Simulation summary

We ran AM05 on a neutral Br monovacancy (site 2 of 2) in monoclinic Ti<sub>2</sub>HgBr<sub>4</sub> (No. 12) (relative to the pure elements, supercell of 28 atoms) (remark: doubtful: it includes the strain energy of another functional's geometry) and found that its formation enthalpy is 3.72 eV.

When a neutral Pt vacancy in Pt2Pd8Bi (P-1) (33-atom cell, from the pure elements) is calculated with DFT-r2SCAN, the formation enthalpy is 1.38 eV.

We ran WC on neutral Na on the Tl site (next to 5 K, 1 Na and 6 Tl) in rhombohedral K<sub>8</sub>Na<sub>3</sub>Tl<sub>13</sub> (No. 166) (relative to the pure elements, supercell of 24 atoms) (remark: doubtful: it includes the strain energy of another functional's geometry) and found that its formation enthalpy is 0.48 eV.

We ran PET-OMAD-S (machine-learned potential) on neutral Y on the Mg site in tetragonal MgLa<sub>2</sub>YO (No. 123) (relative to the pure elements, supercell of 40 atoms) and found that its formation enthalpy is 0.31 eV.

We ran DFT-HSE06 on neutral Ge on the Si site in monoclinic HfGe<sub>3</sub>Si<sub>2</sub>N<sub>8</sub> (No. 12) (relative to the pure elements, supercell of 28 atoms) (remark: doubtful: it includes the strain energy of another functional's geometry) and found that its formation enthalpy is 2.33 eV.

We ran MACE-MPA-0 (machine-learned potential) on a neutral Pd monovacancy in rhombohedral Sc<sub>4</sub>Pd<sub>2</sub>NiZn (No. 166) (relative to the pure elements, supercell of 32 atoms) and found that its formation enthalpy is 2.33 eV.

We ran DFT-PBEsol on a neutral C vacancy (next to 6 Hf) in Hf3ZrC4 (Pm-3m) (64-atom cell, from the pure elements) (remark: doubtful) and found that its formation enthalpy is 1.49 eV.

We ran r²SCAN-L on a neutral O interstitial in MgScNi (P4/mmm) (24-atom cell, from the pure elements) (remark: doubtful: it includes the strain energy of another functional's geometry) and found that its formation enthalpy is -4.37 eV.